{"formula": "Ti5Fe", "sg": "P4/mmm", "xc": "HSE12s", "lowest optical phonon at the zone centre (negative if imaginary) [cm⁻¹]": 133.3}
{"formula": "InAlGa2TeSe3", "sg": "Cm", "case": "-0.8% isotropic strain within the (100) plane", "xc": "rVV10", "energy relative to the unstrained cell [meV/atom]": 0.932, "mean in-plane stress, positive in tension [GPa]": -0.661}
{"formula": "Mg2AuAg", "sg": "I-4m2", "xc": "PBEsol", "remark": "without LO-TO splitting", "top optical phonon [cm-1]": 296}
{"formula": "Na2InAsIBr5", "sg": "P1", "xc": "r2SCAN", "calculated band gap [eV]": 1.5}
{"formula": "TiMo2Ru3", "sg": "P4/mmm", "xc": "HSEsol", "calculated band gap [eV]": 0.0}
{"formula": "RbKNaSb", "sg": "P63mc", "xc": "PBEsol", "remark": "without LO-TO splitting", "top optical phonon [cm-1]": 149}
{"formula": "wurtzite CdO", "sg": "P63mc", "case": "+1% uniaxial strain along [1-100]", "xc": "MACE-MPA-0 (machine-learned potential)", "energy relative to the unstrained cell [meV/atom]": 0.284, "uniaxial stress, positive in tension [GPa]": 0.536}
{"formula": "ZrZnIn", "sg": "P63/mmc", "xc": "PET-OMAD-S (machine-learned potential)", "remark": "doubtful: the cell is unstable against strain in DFT", "bulk modulus [GPa]": 93}
{"formula": "Co3Si", "sg": "Pm-3m", "case": "+1.5% isotropic strain within the (111) plane", "xc": "r2SCAN", "remark": "doubtful: the run may have ended in a false, metastable or unconverged electronic or spin state; without LO-TO splitting", "top optical phonon [cm-1]": 346}
{"formula": "LiSrP", "sg": "P63/mmc", "case": "in the unit cell of LiSrAs", "xc": "r2SCAN", "median energy of the optical transitions [eV]": 4.129}
{"formula": "Sr2Cr2OSe2F2", "sg": "I4/mmm", "case": "at 12 GPa", "xc": "PBEsol+SOC", "density of states within about 0.2 eV of the Fermi level [states/eV per atom]": 0.440, "largest spin moment on one atom [μB]": 3.172, "largest orbital moment on one atom, in size [μB]": 0.018}
{"formula": "YAlO3", "sg": "Pnma", "case": "at 3 gigapascals", "xc": "HSE06", "calculated smallest direct gap [eV]": 7.403}
{"formula": "RbK2TaSe4", "sg": "I-42m", "xc": "MACE-MPA-0 (machine-learned potential)", "highest zone-centre vibration of the computed cell [cm⁻¹]": 262.2}
{"formula": "La2Rh3Al", "sg": "R-3m", "xc": "LAK", "calculated band gap [eV]": 0.0}
{"formula": "In3AlN3As", "sg": "P3m1", "xc": "PBEsol", "volume [Å³/atom]": 17}
{"formula": "Zr5Sn", "sg": "Cmmm", "xc": "r2SCAN+SOC", "remark": "doubtful: the average over energy may be far from the value at the Fermi level itself, and can even change the other way", "density of states within about 0.2 eV of the Fermi level [states/eV per atom]": 0.990}